Relaxed structures from a DFT study of interstitial Ag at the Lomer edge dislocation in Ge (Fd-3m)

They can include metastable forms and reference structures, such as a clean host or a free molecule. Learned potentials proposed many of the starting structures, and made any amorphous part.

The defect in the dipole's cell (AgGe560, charge -3), relaxed in r2SCAN:
561
Lattice="19.962 -20.1924 -2.0262 19.9653 20.1924 1.9898 0 0 16.0607" pbc="T T T"
Ge 20.08 -18.029 -0.014
Ge 22.174 -16.575 -0.017
Ge 18.213 -16.525 -0.008
Ge 20.514 -12.26 -0.014
Ge 24.523 -12.267 -0.019
Ge 16.599 -12.209 -0.013
Ge 12.662 -12.086 -0.012
Ge 10.644 -10.764 -0.011
Ge 14.67 -10.764 -0.013
Ge 18.575 -10.791 -0.014
Ge 22.524 -10.814 -0.016
Ge 26.587 -10.843 -0.022
Ge 8.642 -6.767 -0.008
Ge 12.646 -6.766 -0.012
Ge 16.53 -6.601 -0.013
Ge 20.411 -6.493 -0.016
Ge 24.438 -6.461 -0.016
Ge 28.553 -6.332 -0.018
Ge 32.66 -6.33 -0.026
Ge 10.643 -5.471 -0.01
Ge 6.774 -5.259 -0.008
Ge 14.514 -5.259 -0.012
Ge 18.374 -5.055 -0.014
Ge 22.354 -5.035 -0.016
Ge 26.407 -4.965 -0.01
Ge 34.807 -4.965 -0.022
Ge 30.605 -4.813 0.001
Ge 9.397 -1.303 -0.009
Ge 11.892 -1.303 -0.011
Ge 5.631 -0.817 -0.004
Ge 15.658 -0.816 -0.015
Ge 1.617 -0.746 0
Ge 19.672 -0.747 -0.016
Ge 23.676 -0.699 -0.015
Ge 37.54 -0.697 -0.033
Ge 27.71 -0.526 -0.003
Ge 33.511 -0.528 -0.017
Ge 19.693 -19.432 1.991
Ge 18.391 -15.117 2
Ge 22.361 -15.147 1.992
Ge 20.423 -13.682 1.996
Ge 24.445 -13.728 1.989
Ge 16.533 -13.587 1.993
Ge 10.645 -9.424 1.997
Ge 14.669 -9.421 1.995
Ge 18.572 -9.394 1.994
Ge 22.521 -9.366 1.992
Ge 26.584 -9.351 1.988
Ge 30.608 -9.341 1.982
Ge 8.627 -8.101 1.999
Ge 12.66 -8.1 1.996
Ge 16.597 -7.976 1.994
Ge 20.507 -7.92 1.993
Ge 24.521 -7.92 1.992
Ge 28.588 -7.832 1.99
Ge 10.645 -4.167 1.998
Ge 6.861 -3.894 2
Ge 14.429 -3.894 1.996
Ge 18.188 -3.638 1.992
Ge 22.16 -3.607 1.99
Ge 26.255 -3.498 1.987
Ge 34.96 -3.497 1.977
Ge 30.609 -3.227 1.966
Ge 8.869 -2.594 1.999
Ge 12.42 -2.595 1.997
Ge 5.175 -2.213 2.002
Ge 16.114 -2.212 1.993
Ge 20.064 -2.147 1.991
Ge 24.065 -2.105 1.991
Ge 37.149 -2.104 1.971
Ge 28.216 -1.961 1.98
Ge 33 -1.957 1.968
Ge 8.278 1.976 2.002
Ge 13.013 1.976 1.995
Ge 4.121 2.119 2.009
Ge 17.169 2.119 1.99
Ge 21.172 2.162 1.991
Ge 25.101 2.237 2
Ge 36.118 2.238 1.992
Ge 28.841 2.595 2.011
Ge 32.379 2.597 2.011
Ge 10.644 3.247 1.999
Ge 6.311 3.507 2.005
Ge 14.979 3.507 1.993
Ge 19.077 3.618 1.99
Ge 23.039 3.665 1.992
Ge 26.816 3.888 1.974
Ge 34.403 3.89 1.971
Ge 30.608 4.173 1.975
Ge 8.631 7.827 2.002
Ge 12.661 7.827 1.996
Ge 16.731 7.925 1.99
Ge 20.741 7.932 1.986
Ge 24.655 7.982 1.984
Ge 28.593 8.105 1.981
Ge 10.645 9.34 2
Ge 14.665 9.349 1.994
Ge 18.729 9.378 1.988
Ge 22.679 9.402 1.984
Ge 26.584 9.426 1.982
Ge 24.724 13.591 1.983
Ge 16.816 13.731 1.994
Ge 20.842 13.7 1.986
Ge 22.879 15.137 1.984
Ge 18.899 15.159 1.989
Ge 20.075 -18.033 3.999
Ge 22.17 -16.577 3.997
Ge 18.2 -16.54 4.001
Ge 20.515 -12.258 4.003
Ge 24.522 -12.267 3.998
Ge 16.596 -12.212 4.001
Ge 12.661 -12.089 4.003
Ge 10.644 -10.766 4.004
Ge 14.669 -10.766 4.002
Ge 18.573 -10.792 4
Ge 22.524 -10.813 4.001
Ge 26.586 -10.844 3.995
Ge 8.642 -6.767 4.006
Ge 12.647 -6.765 4.003
Ge 16.531 -6.601 4.002
Ge 20.413 -6.492 3.999
Ge 24.445 -6.453 3.995
Ge 28.564 -6.309 3.987
Ge 32.653 -6.309 3.981
Ge 10.643 -5.471 4.005
Ge 6.774 -5.259 4.007
Ge 14.515 -5.259 4.003
Ge 18.375 -5.055 4
Ge 22.356 -5.034 3.999
Ge 26.413 -4.953 3.995
Ge 34.804 -4.954 3.981
Ge 30.608 -4.765 3.981
Ge 9.397 -1.303 4.006
Ge 11.893 -1.303 4.005
Ge 5.627 -0.818 4.011
Ge 15.662 -0.817 4
Ge 1.607 -0.747 4.014
Ge 19.684 -0.748 3.998
Ge 23.705 -0.698 3.999
Ge 37.513 -0.697 3.981
Ge 27.803 -0.56 3.995
Ge 33.416 -0.559 3.987
Ge 7.858 0.562 4.009
Ge 13.432 0.563 4.003
Ge 3.755 0.707 4.015
Ge 17.534 0.708 3.997
Ge 21.558 0.761 3.997
Ge 25.574 0.829 3.995
Ge 35.644 0.831 3.985
Ge 29.362 1.289 4.007
Ge 31.858 1.29 4.007
Ge 10.646 4.78 4.007
Ge 6.452 4.963 4.013
Ge 14.839 4.963 4
Ge 18.892 5.046 3.997
Ge 22.864 5.075 3.999
Ge 26.74 5.258 3.985
Ge 34.48 5.259 3.982
Ge 30.611 5.474 3.99
Ge 8.601 6.317 4.01
Ge 12.689 6.317 4.004
Ge 16.806 6.465 3.999
Ge 20.83 6.51 3.997
Ge 24.721 6.604 3.988
Ge 28.605 6.767 3.986
Ge 32.615 6.769 3.983
Ge 14.669 10.843 4.003
Ge 18.733 10.826 3.996
Ge 22.682 10.799 3.992
Ge 26.585 10.77 3.99
Ge 24.657 12.217 3.991
Ge 16.732 12.272 4
Ge 20.746 12.273 3.994
Ge 12.664 12.361 4.01
Ge 19.095 16.587 3.997
Ge 23.067 16.554 3.993
Ge 21.191 18.046 3.995
Ge 19.691 -19.433 6.005
Ge 18.385 -15.122 6.007
Ge 22.36 -15.149 6.006
Ge 20.42 -13.686 6.006
Ge 24.444 -13.73 6.003
Ge 16.533 -13.586 6.01
Ge 10.645 -9.425 6.011
Ge 14.669 -9.421 6.009
Ge 18.573 -9.394 6.007
Ge 22.524 -9.362 6.006
Ge 26.588 -9.343 6
Ge 30.608 -9.335 5.994
Ge 8.627 -8.102 6.013
Ge 12.66 -8.1 6.01
Ge 16.597 -7.975 6.009
Ge 20.508 -7.919 6.007
Ge 24.525 -7.914 6.004
Ge 28.593 -7.82 5.996
Ge 10.644 -4.167 6.013
Ge 6.861 -3.894 6.015
Ge 14.43 -3.893 6.011
Ge 18.19 -3.637 6.007
Ge 22.166 -3.605 6.005
Ge 26.266 -3.499 6.002
Ge 34.951 -3.499 5.99
Ge 30.609 -3.238 5.991
Ge 8.869 -2.594 6.013
Ge 12.42 -2.595 6.012
Ge 5.174 -2.214 6.017
Ge 16.115 -2.213 6.009
Ge 20.068 -2.148 6.006
Ge 24.075 -2.108 6.006
Ge 37.14 -2.107 5.986
Ge 28.233 -1.971 6.001
Ge 32.982 -1.97 5.991
Ge 8.276 1.975 6.017
Ge 13.015 1.975 6.01
Ge 4.118 2.117 6.023
Ge 17.173 2.117 6.004
Ge 21.178 2.159 6.003
Ge 25.126 2.223 6.001
Ge 36.093 2.225 5.993
Ge 28.831 2.6 6.002
Ge 32.389 2.599 6.002
Ge 10.645 3.246 6.014
Ge 6.309 3.506 6.019
Ge 14.981 3.506 6.008
Ge 19.082 3.616 6.004
Ge 23.053 3.651 6.001
Ge 26.819 3.897 5.996
Ge 34.399 3.897 5.993
Ge 30.61 4.168 5.996
Ge 8.631 7.829 6.018
Ge 12.66 7.828 6.012
Ge 16.73 7.925 6.006
Ge 20.74 7.935 6.003
Ge 24.658 7.979 5.997
Ge 28.593 8.102 5.995
Ge 10.645 9.342 6.016
Ge 14.665 9.349 6.011
Ge 18.729 9.379 6.005
Ge 22.681 9.4 5.999
Ge 26.585 9.425 5.997
Ge 24.724 13.591 5.998
Ge 16.811 13.739 6.006
Ge 20.841 13.701 6.002
Ge 22.879 15.137 6
Ge 18.897 15.159 6.003
Ge 20.076 -18.032 8.012
Ge 22.171 -16.577 8.012
Ge 18.203 -16.535 8.013
Ge 20.515 -12.259 8.013
Ge 24.524 -12.266 8.01
Ge 16.6 -12.208 8.015
Ge 12.663 -12.085 8.017
Ge 10.644 -10.764 8.019
Ge 14.67 -10.764 8.016
Ge 18.575 -10.79 8.015
Ge 22.524 -10.813 8.012
Ge 26.588 -10.842 8.006
Ge 8.643 -6.767 8.021
Ge 12.647 -6.766 8.018
Ge 16.531 -6.601 8.017
Ge 20.413 -6.492 8.014
Ge 24.444 -6.454 8.011
Ge 28.563 -6.31 8.006
Ge 32.653 -6.309 7.999
Ge 10.643 -5.472 8.02
Ge 6.774 -5.259 8.022
Ge 14.515 -5.259 8.018
Ge 18.375 -5.055 8.015
Ge 22.356 -5.034 8.013
Ge 26.412 -4.956 8.01
Ge 34.803 -4.955 7.995
Ge 30.607 -4.772 7.997
Ge 9.397 -1.303 8.021
Ge 11.893 -1.303 8.02
Ge 5.626 -0.818 8.026
Ge 15.663 -0.817 8.015
Ge 1.605 -0.747 8.029
Ge 19.685 -0.748 8.013
Ge 23.708 -0.697 8.011
Ge 37.509 -0.696 7.993
Ge 27.81 -0.554 8.003
Ge 33.409 -0.554 7.996
Ge 7.857 0.562 8.024
Ge 13.432 0.562 8.017
Ge 3.754 0.706 8.03
Ge 17.535 0.708 8.012
Ge 21.56 0.76 8.011
Ge 25.579 0.829 8.008
Ge 35.639 0.831 7.998
Ge 29.361 1.301 8.003
Ge 31.858 1.301 8.003
Ge 10.646 4.779 8.021
Ge 6.452 4.963 8.027
Ge 14.84 4.963 8.015
Ge 18.894 5.044 8.01
Ge 22.869 5.069 8.005
Ge 26.737 5.263 8.004
Ge 34.482 5.263 8.001
Ge 30.61 5.475 8.003
Ge 8.601 6.317 8.024
Ge 12.689 6.317 8.019
Ge 16.808 6.463 8.014
Ge 20.833 6.506 8.008
Ge 24.72 6.606 8.006
Ge 28.606 6.768 8.004
Ge 32.613 6.769 8.001
Ge 14.666 10.849 8.015
Ge 18.731 10.83 8.011
Ge 22.682 10.799 8.006
Ge 26.585 10.77 8.004
Ge 24.657 12.217 8.005
Ge 16.729 12.278 8.013
Ge 20.745 12.273 8.008
Ge 12.66 12.372 8.017
Ge 19.089 16.589 8.012
Ge 23.065 16.555 8.008
Ge 21.186 18.045 8.01
Ge 19.697 -19.43 10.019
Ge 18.39 -15.117 10.02
Ge 22.362 -15.147 10.02
Ge 20.423 -13.682 10.02
Ge 24.446 -13.728 10.017
Ge 16.537 -13.581 10.023
Ge 10.645 -9.424 10.027
Ge 14.669 -9.421 10.024
Ge 18.573 -9.395 10.023
Ge 22.522 -9.365 10.02
Ge 26.586 -9.347 10.014
Ge 30.608 -9.338 10.009
Ge 8.627 -8.102 10.029
Ge 12.661 -8.1 10.026
Ge 16.597 -7.976 10.024
Ge 20.507 -7.92 10.022
Ge 24.522 -7.918 10.017
Ge 28.59 -7.826 10.008
Ge 10.645 -4.168 10.028
Ge 6.861 -3.894 10.03
Ge 14.43 -3.894 10.026
Ge 18.19 -3.638 10.022
Ge 22.164 -3.606 10.019
Ge 26.263 -3.498 10.015
Ge 34.954 -3.498 10.003
Ge 30.609 -3.222 9.994
Ge 8.869 -2.594 10.029
Ge 12.42 -2.595 10.027
Ge 5.174 -2.214 10.032
Ge 16.115 -2.213 10.024
Ge 20.067 -2.148 10.021
Ge 24.072 -2.106 10.019
Ge 37.144 -2.106 9.999
Ge 28.226 -1.965 10.011
Ge 32.989 -1.964 10.003
Ge 8.277 1.976 10.032
Ge 13.014 1.975 10.025
Ge 4.119 2.118 10.038
Ge 17.172 2.118 10.018
Ge 21.176 2.16 10.017
Ge 25.118 2.23 10.008
Ge 36.101 2.23 10
Ge 28.832 2.598 10.007
Ge 32.387 2.596 10.007
Ge 10.644 3.247 10.028
Ge 6.309 3.506 10.034
Ge 14.98 3.506 10.023
Ge 19.08 3.616 10.019
Ge 23.048 3.656 10.013
Ge 26.818 3.895 10.012
Ge 34.399 3.895 10.008
Ge 30.61 4.168 10.011
Ge 8.632 7.829 10.031
Ge 12.66 7.829 10.025
Ge 16.73 7.926 10.019
Ge 20.741 7.933 10.014
Ge 24.655 7.983 10.012
Ge 28.592 8.106 10.009
Ge 10.645 9.344 10.027
Ge 14.665 9.351 10.022
Ge 18.729 9.378 10.016
Ge 22.679 9.402 10.013
Ge 26.583 9.427 10.011
Ge 24.724 13.591 10.013
Ge 16.811 13.738 10.021
Ge 20.841 13.7 10.016
Ge 22.879 15.136 10.014
Ge 18.898 15.159 10.017
Ge 20.081 -18.03 12.027
Ge 22.175 -16.575 12.026
Ge 18.211 -16.529 12.027
Ge 20.514 -12.259 12.03
Ge 24.523 -12.267 12.026
Ge 16.598 -12.21 12.032
Ge 12.663 -12.086 12.033
Ge 10.644 -10.764 12.035
Ge 14.67 -10.764 12.033
Ge 18.574 -10.791 12.031
Ge 22.524 -10.813 12.028
Ge 26.587 -10.843 12.022
Ge 8.642 -6.767 12.037
Ge 12.647 -6.766 12.033
Ge 16.53 -6.602 12.032
Ge 20.412 -6.493 12.029
Ge 24.44 -6.459 12.024
Ge 28.556 -6.322 12.02
Ge 32.66 -6.323 12.013
Ge 10.643 -5.472 12.035
Ge 6.775 -5.259 12.037
Ge 14.514 -5.259 12.033
Ge 18.374 -5.056 12.031
Ge 22.354 -5.035 12.027
Ge 26.407 -4.961 12.018
Ge 34.807 -4.961 12.004
Ge 30.607 -4.791 11.964
Ge 9.397 -1.303 12.036
Ge 11.893 -1.303 12.035
Ge 5.628 -0.818 12.041
Ge 15.662 -0.817 12.031
Ge 1.609 -0.747 12.043
Ge 19.681 -0.747 12.027
Ge 23.699 -0.698 12.024
Ge 37.518 -0.695 12.006
Ge 27.781 -0.541 12.007
Ge 33.436 -0.542 12.001
Ge 7.858 0.562 12.039
Ge 13.431 0.563 12.033
Ge 3.757 0.708 12.045
Ge 17.533 0.709 12.027
Ge 21.554 0.762 12.025
Ge 25.559 0.841 12.017
Ge 35.659 0.843 12.007
Ge 29.356 1.297 12.017
Ge 31.862 1.297 12.017
Ge 10.646 4.78 12.036
Ge 6.453 4.964 12.042
Ge 14.839 4.963 12.029
Ge 18.891 5.046 12.025
Ge 22.865 5.073 12.019
Ge 26.734 5.267 12.015
Ge 34.486 5.268 12.01
Ge 30.611 5.483 12.011
Ge 8.602 6.318 12.038
Ge 12.689 6.317 12.032
Ge 16.806 6.465 12.027
Ge 20.831 6.509 12.022
Ge 24.717 6.61 12.019
Ge 28.604 6.772 12.017
Ge 32.616 6.773 12.014
Ge 14.668 10.845 12.03
Ge 18.733 10.827 12.024
Ge 22.682 10.798 12.022
Ge 26.585 10.77 12.02
Ge 24.657 12.217 12.021
Ge 16.731 12.274 12.025
Ge 20.746 12.272 12.023
Ge 12.662 12.366 12.028
Ge 19.091 16.588 12.026
Ge 23.066 16.554 12.023
Ge 21.188 18.045 12.025
Ge 19.709 -19.428 14.037
Ge 18.388 -15.119 14.039
Ge 22.361 -15.148 14.036
Ge 20.422 -13.684 14.037
Ge 24.445 -13.728 14.033
Ge 16.535 -13.584 14.041
Ge 10.645 -9.424 14.042
Ge 14.669 -9.421 14.04
Ge 18.573 -9.394 14.039
Ge 22.522 -9.365 14.036
Ge 26.584 -9.349 14.03
Ge 30.608 -9.343 14.025
Ge 8.627 -8.101 14.044
Ge 12.661 -8.1 14.041
Ge 16.597 -7.975 14.04
Ge 20.508 -7.919 14.038
Ge 24.522 -7.918 14.034
Ge 28.591 -7.831 14.028
Ge 10.645 -4.168 14.043
Ge 6.862 -3.894 14.045
Ge 14.429 -3.894 14.041
Ge 18.185 -3.639 14.038
Ge 22.152 -3.608 14.035
Ge 26.215 -3.528 14.036
Ge 35 -3.529 14.025
Ge 30.605 -3.341 14.028
Ge 8.87 -2.593 14.044
Ge 12.419 -2.595 14.042
Ge 5.177 -2.213 14.048
Ge 16.112 -2.212 14.039
Ge 20.059 -2.145 14.037
Ge 24.051 -2.102 14.036
Ge 37.163 -2.1 14.016
Ge 28.123 -1.937 14.033
Ge 33.085 -1.94 14.022
Ge 8.278 1.976 14.047
Ge 13.014 1.976 14.04
Ge 17.17 2.119 14.034
Ge 21.172 2.162 14.031
Ge 25.108 2.237 14.023
Ge 36.111 2.24 14.014
Ge 28.827 2.616 14.002
Ge 32.393 2.617 14
Ge 10.645 3.247 14.043
Ge 6.311 3.507 14.049
Ge 14.979 3.507 14.038
Ge 19.078 3.618 14.033
Ge 23.042 3.661 14.027
Ge 26.808 3.905 14.025
Ge 34.41 3.906 14.02
Ge 30.61 4.18 14.019
Ge 8.631 7.828 14.046
Ge 12.661 7.827 14.041
Ge 16.731 7.925 14.035
Ge 20.741 7.933 14.03
Ge 24.655 7.982 14.029
Ge 28.592 8.106 14.025
Ge 10.645 9.341 14.042
Ge 14.665 9.349 14.037
Ge 18.729 9.378 14.032
Ge 22.679 9.402 14.03
Ge 26.583 9.427 14.028
Ge 24.724 13.591 14.028
Ge 16.814 13.734 14.034
Ge 20.842 13.699 14.031
Ge 22.879 15.137 14.03
Ge 18.899 15.158 14.032
Ge 4.122 2.119 14.053
Ag 30.613 -0.862 14.896
Ge 13.429 0.563 16.048
Ge 17.528 0.71 16.043
Ge 21.541 0.765 16.042
Ge 25.509 0.864 16.047
Ge 35.709 0.868 16.037
Ge 29.315 1.325 16.014
Ge 31.913 1.329 16.016
Ge 14.839 4.963 16.045
Ge 18.892 5.045 16.041
Ge 22.866 5.072 16.038
Ge 26.737 5.265 16.035
Ge 34.483 5.266 16.03
Ge 30.61 5.479 16.029
Ge 12.689 6.317 16.049
Ge 16.807 6.464 16.044
Ge 20.831 6.508 16.039
Ge 24.718 6.608 16.037
Ge 28.605 6.771 16.034
Ge 32.614 6.772 16.031
Ge 14.669 10.844 16.045
Ge 18.733 10.827 16.041
Ge 22.681 10.799 16.037
Ge 26.585 10.77 16.035
Ge 24.657 12.217 16.036
Ge 16.731 12.274 16.043
Ge 20.745 12.273 16.038
Ge 12.661 12.361 16.049
Ge 19.101 16.585 16.041
Ge 23.069 16.554 16.038
Ge 21.194 18.048 16.041
Ge 7.86 0.563 16.054
Ge 3.761 0.709 16.061
Ge 10.646 4.779 16.052
Ge 6.452 4.963 16.058
Ge 8.601 6.317 16.054
